DFT results

1. RbKNb$_{2}$O$_{6}$ (Amm2): DFT-HSE06 lattice parameter a 7.900 angstrom, b-axis lattice constant 5.794 angstrom, c 5.835 angstrom, crystal density 5.053 g cm⁻³, mean nearest-neighbour (NN) spacing 2.057 angstrom
2. MgMn$_{3}$Te$_{4}$ (P$\bar{4}$3m): PET-OMat-S (machine-learned potential) (remark: not the ground state) ΔE$_{f}$ -0.29 eV/atom
3. HP-clinoenstatite MgSiO$_{3}$, (100)-plane biaxial strain: +1%: HSE06+BSE reflectance at 589 nm 7.541 %, refractive index at 589 nm 1.757 [measured: unstrained MgSiO3 (enstatite): refractive index 1.66 (at 589 nm, single listed value)]
4. Sc$_{6}$AlGaO (P4$_{2}$/mmc): OFR2 (remark: doubtful: it includes the strain energy of another functional's geometry) ΔE$_{f}$ -0.96 eV/atom
5. AuAg2SnBi (P3m1), on the lattice of AuIn2SnBi: HSE12s density of states within about 0.2 eV of the Fermi energy 0.334 states/eV per atom
6. Cu$_{4}$O$_{3}$ (I4$_{1}$/amd), (110)-plane biaxial strain: -2.4%: DFT-PBEsol (remark: doubtful) strain energy E$_{s}$ 4.184 meV/atom, mean in-plane stress σ$_{∥}$ (positive = tensile) -2.346 GPa
7. C$_{6}$H$_{2}$F$_{4}$O$_{2}$ (P2$_{1}$/c), +3% (010) biaxial strain, out-of-plane dimension fixed: DD-RSH-CAM computed minimum direct band gap 6.729 eV
8. Nb2MoSi2 (P4/mbm): DFT-HSE06 density of states within about 0.2 eV of the Fermi energy 0.433 states/eV per atom, VRH shear modulus G 138.0 GPa, VRH Young's modulus 344.0 GPa, single-crystal elastic constant C11 417.2 GPa, single-crystal elastic constant C12 144.6 GPa, single-crystal elastic constant C13 149.4 GPa
9. BiSe$_{2}$ (R$\bar{3}$m): OFR2 (remark: doubtful: it includes the strain energy of another functional's geometry) ΔE$_{f}$ -0.17 eV/atom
10. TaPt$_{6}$Sn (P4/mmm), (001)-plane biaxial strain: -1.5%: LAK computed VBM–CBM gap 0.00 eV
11. MgHg$_{3}$S$_{4}$ (R3m): PET-MAD-S 1.6 (machine-learned potential) bulk elastic modulus 55 GPa
12. In$_{2}$Al$_{5}$As$_{6}$P (R3m): MACE-MPA-0 (machine-learned potential) (remark: without LO-TO splitting) top zone-centre optical mode 413 cm^-1